We ran HSE03 on the (100) surface of Zr3FeCu [C2/m] (15.7 Å film) (remark: doubtful: it includes the strain energy of another functional's geometry) and found that its surface energy is 1.76 J/m^2.

When a neutral vacancy on the Cs sublattice (VCs) (next to 1 H) in Cs4TeHI [No. 107] (35 atoms per supercell, pure elements as reference) is calculated with r2SCAN+D3(BJ)-ATM (remark: doubtful: it includes the strain energy of another functional's geometry), the defect formation energy is 2.82 eV.

When a neutral Te vacancy (site 4 of 6) in Cd4HgZnTe6 [Cm] (36-atom cell, from the pure elements) is calculated with HSE06 hybrid DFT (remark: doubtful: it includes the strain energy of another functional's geometry), the defect formation energy is 2.14 eV.

We ran optPBE-vdW on the (11-20) surface of TaNiGa [No. 187] (film 4.1 angstroms in thickness) (remark: doubtful: it includes the strain energy of another functional's geometry) and found that its surface energy is 1.83 J/m^2.

When Ba2SrFe3O9 [No. 164] is calculated with DFT-LDA, the theoretical band gap E_g is 0.00 eV.

When the (001) surface of Ag2Cu3Al [No. 10] (film 13.1 angstroms in thickness) is calculated with r2SCAN meta-GGA, the work function is 4.70 eV.

We ran HSE12s+SOC on the (100) surface of BaAu2GaGe [No. 129] (film 4.6 angstroms in thickness) (remark: doubtful: it includes the strain energy of another functional's geometry) and found that its surface energy is 0.64 J/m^2.

When Ag2HgSnSeSTe2 [No. 8] is calculated with DFT (PBEsol), the theoretical density is 6.436 g/cc, the ⟨d_NN⟩ is 2.578 Å, the average bond length from Se to its 4 closest atoms is 2.642 Å and the average bond length from S to its 4 closest atoms is 2.524 Å.

When a neutral Mg-on-La antisite (13-fold site) in SrMg4La5 [P4/mmm] (40-atom cell, from the pure elements) is calculated with r2SCAN+SOC (remark: doubtful: it includes the strain energy of another functional's geometry), the defect formation energy is 0.12 eV.

We ran r2SCAN meta-GGA on RuB2 [Pmmn] and found that its formation energy per atom is -0.31 eV/atom.

We ran DFT (PBEsol) on the (100) surface of CrB-type NbB [No. 63] (film 6.6 angstroms in thickness) and found that its work function is 4.14 eV. When NbB (Cmcm) is measured, the work function is 3.61 eV (298 K).

When Mn2V3O8 [No. 12] is calculated with r2SCAN+rVV10, the spin polarization around the Fermi energy is 98.27 % and the largest single-site spin moment (m_max) is 4.223 μ_B.

We ran r2SCAN meta-GGA on a substitutional Cd impurity at the Al site (CdAl) in Fe3Co4Al [No. 123] (1 of 4 replaced) and found that its DOS within ~0.4 eV of E_F is 0.280 states/eV per atom, its M_tot per cell is 58.97 μ_B and its largest single-site spin moment (m_max) is 3.054 μ_B.

When a neutral vacancy on the P sublattice (VP) (site 3 of 4) in CdAl4P4Se [No. 160] (supercell of 40 atoms) is calculated with HSE06 hybrid DFT (remark: doubtful), the theoretical width of the largest electronic gap close to E_F is 0.925 eV, the M_tot per cell is 0.500 μ_B and the largest single-site spin moment (m_max) is 0.039 μ_B.

When the (100) surface of VAlO3 [No. 11] (film 14.7 angstroms in thickness) is calculated with r2SCAN+D3(BJ) (remark: not the ground state), the E_vac − E_VBM is 5.00 eV.

When a substitutional vanadium impurity at the Nb site in NbCoAl [No. 107] (1 of 9 replaced) is calculated with HSE06 hybrid DFT (remark: doubtful: it includes the strain energy of another functional's geometry), the substitution energy E_sub is 0.18 eV.